[r2SCAN+rVV10] C13H9N3O2 [P21]: mean atoms-in-molecules (AIM) charge on C = 0.11 e, mean atoms-in-molecules (AIM) charge on H = 0.09 e, mean atoms-in-molecules (AIM) charge on O = -0.48 e, mean atoms-in-molecules (AIM) charge on N = -0.43 e
[r²SCAN] Ti3MnRh2Al3 [P-62m, no. 189]: mean atoms-in-molecules (AIM) charge on Ti = 1.19 e, mean atoms-in-molecules (AIM) charge on Mn = -1.97 e, mean atoms-in-molecules (AIM) charge on Rh = -2.37 e, mean atoms-in-molecules (AIM) charge on Al = 1.04 e
[r2SCAN+U] Fe4O(PO4)2 [P21/c, no. 14]: mean atoms-in-molecules (AIM) charge on Fe = 1.50 e, mean atoms-in-molecules (AIM) charge on P = 3.87 e, mean atoms-in-molecules (AIM) charge on O = -1.53 e
[r²SCAN] Y4Ga2Sn5 [P2/m, no. 10]: mean atoms-in-molecules (AIM) charge on Y = 1.58 e, mean atoms-in-molecules (AIM) charge on Ga = -0.96 e, mean atoms-in-molecules (AIM) charge on Sn = -0.88 e
[r²SCAN] Y5Pt2Sb [I4/mcm, no. 140]: mean atoms-in-molecules (AIM) charge on Y = 1.49 e, mean atoms-in-molecules (AIM) charge on Pt = -2.53 e, mean atoms-in-molecules (AIM) charge on Sb = -2.19 e
[r2SCAN+rVV10] C10H18CuN2O8 [P21/c, no. 14]: mean atoms-in-molecules (AIM) charge on N = -1.31 e, mean atoms-in-molecules (AIM) charge on H = 0.19 e, mean atoms-in-molecules (AIM) charge on Cu = 1.30 e, mean atoms-in-molecules (AIM) charge on C = 0.78 e, mean atoms-in-molecules (AIM) charge on O = -1.24 e
[r²SCAN] Na2Pd3O4 [Immm, no. 71]: mean atoms-in-molecules (AIM) charge on Na = 0.86 e, mean atoms-in-molecules (AIM) charge on Pd = 0.79 e, mean atoms-in-molecules (AIM) charge on O = -1.02 e
[r2SCAN+U] SrV6O11 [Cc, no. 9]: mean atoms-in-molecules (AIM) charge on Sr = 1.66 e, mean atoms-in-molecules (AIM) charge on V = 2.03 e, mean atoms-in-molecules (AIM) charge on O = -1.26 e